Ge1 Hf1 Nb2 Si2 Zr3 (Amm2, #38); r²SCAN+rVV10 (remark: doubtful: it includes the strain energy of another functional's geometry); formation energy: -0.60 eV/atom
O3 Ti1 Zn1 (Cmc2_1, #36); MACE-MPA-0 (machine-learned potential); formation energy: -2.47 eV/atom; vs expt.: O3 Ti1 Zn1 (R-3): formation enthalpy = -309.1 kcal/mol, or -2.681 eV/atom (298 K)
Mo4 Pd4 V7 W1 (I4mm, #107); DFT (r2SCAN); formation energy: -0.18 eV/atom
Al1 Ga3 In6 P10 (C2, #5); DFT-PBEsol (remark: doubtful: it relaxed to a cell whose proportions differ from the given one's by over 8%); formation energy: -0.28 eV/atom